Simulation summary

Crystal & Space group & Case & Theory & Result & experiment \\
\hline
Al6CuRu2 & Immm, #71 & - & MACE-MPA-0 (machine-learned potential) & softest optical mode frequency at q = 0 (negative if unstable) 103.6 cm⁻¹ & - \\
titanium & P6/mmm, #191 & +1% axial strain along [0001] at fixed cross-section & HSE06 & calculated bandgap 0.00 eV & unstrained Ti (P63/mmc): band gap = 0 eV (a metal, no gap) \\
Pt2VTe6 & P-3m1, #164 & - & LDA & near-Fermi-level density of states (DOS, window half-width ≈ 0.2 eV) 0.513 states/eV per atom; spin polarization around the Fermi energy 66.51 %; maximum local spin moment 1.799 μ_B & - \\
V5Sb4 & I4/m & - & MACE-MPA-0 (machine-learned potential) & V/N 18.9 Å3/atom & - \\
Ni5PtFeMn & P4/mmm, #123 & - & PET-OMat-S (machine-learned potential) & softest optical mode frequency at q = 0 (negative if unstable) 121.9 cm⁻¹ & - \\
CaBa2Se3 & P-3m1, #164 & - & SevenNet-0+D3(BJ) (machine-learned potential) & softest optical mode frequency at q = 0 (negative if unstable) 56.82 cm⁻¹ & - \\
carbon disulphide & Pa-3, #205 & at p = 1.5 GPa & r2SCAN0 & calculated bandgap 4.70 eV & - \\
MgZn5Se2Te4 & P3m1 & - & HSE06 & calculated bandgap 1.66 eV & - \\
PdPt2Ca3Sr & R3m, #160 & ordered R3m structure with 25% unlike-atom pairs & r²SCAN & heat of formation -0.80 eV/atom & - \\
C10H7F2N3O & P-1 & - & HSE03 & calculated smallest direct gap 4.215 eV & - \\
Ta3V2TiGe3 & Amm2, #38 & +4.5% [001]/[100] shear strain & r²SCAN & near-Fermi-level density of states (DOS, window half-width ≈ 0.2 eV) 0.498 states/eV per atom; spin polarization around the Fermi energy 45.39 %; maximum local spin moment 1.328 μ_B & - \\
CuSr & R-3m, #166 & - & r²SCAN & near-Fermi-level density of states (DOS, window half-width ≈ 0.2 eV) 0.536 states/eV per atom; average electron speed at the Fermi level 5.197 10⁵ m/s & - \\